First-principles data

With r2SCAN, we obtain for the neutral O vacancy (V_O) in ordered Hf0.75Ti0.25O2 in P-1, No. 2 (2i, frac. coords. 0.44 0.16 0.83, μ_O at the O-rich limit) a unrelaxed formation energy of 6.23 eV and a change of net moment of 0.0 μB.

Calculations on Cs2KRh(CN)6 in P2_1/c, No. 14 with r2SCAN yield a formation energy of -0.28 eV per atom.

With r2SCAN with HSE06 band edges, we obtain for substitutional O on the Sb site (O_Sb) in ordered AlSb0.125As0.875 in F-43m, No. 216 (under the most favorable growth conditions for the defect) a formation energy with Fermi level at valence band top (charge +1) of 1.34 eV and a formation energy with Fermi level at valence band top (charge -1) of 3.77 eV.

With HSE06, we obtain for substitutional Cl on the O site (Cl_O) in tetragonal zirconium oxide (remark: further charges may be stable) a transition level above valence band (+1/0) of 5.35 eV and a transition level below conduction band (+1/0) of 0.36 eV.

Calculations on Zn vacancy in Zn2TeSe in P-4m2 with r2SCAN+rVV10 with HSE06 band edges yield a transition level above valence band (0/-1) of 0.17 eV, a transition level below conduction band (0/-1) of 1.82 eV, a transition level above valence band (-1/-2) of 0.71 eV and a transition level below conduction band (-1/-2) of 1.28 eV.

Calculations on a H interstitial (H_i) in cubic lutetium(III) oxide with r2SCAN with HSE06 band edges yield a transition level above valence band (+1/-1) of 3.24 eV and a transition level below conduction band (+1/-1) of 2.11 eV.

Calculations on the O–Zr complex (O_i–Zr_Si) in alpha-quartz silicon dioxide in P3_221, No. 154 with HSE06 yield a binding energy (positive if they attract) (Fermi level at the valence band's top) of 1.78 eV, a binding energy (positive if they attract) (Fermi level at mid-gap) of 0.59 eV, a binding energy (positive if they attract) (Fermi level at the conduction band's bottom) of 0.85 eV and a binding energy (positive if they attract) (between neutral defects) of 0.39 eV.

Calculations on substitutional Si on the Al site (Si_Al) in BaAl(BO3)F2 (BABF) in P-62c, No. 190 (under the most favorable growth conditions for the defect) with r2SCAN with HSE06 band edges (remark: further charges may be stable) yield a formation energy with Fermi level at valence band top (charge +1) of -3.91 eV, a formation energy with Fermi level at valence band top (charge 0) of 3.50 eV and a formation energy with Fermi level at valence band top (charge -1) of 9.00 eV.